First-principles data

r2SCAN meta-GGA predicts that the (210) surface of Ti4CN3 [Pm-3m] (ending in Ti2CN over Ti2N2 and, on the other side, ending in Ti2N2 over Ti2CN) has an average surface formation energy of 2.39 J/m² and an azimuthally averaged mean surface stress (tensile > 0) of 1.5 N/m.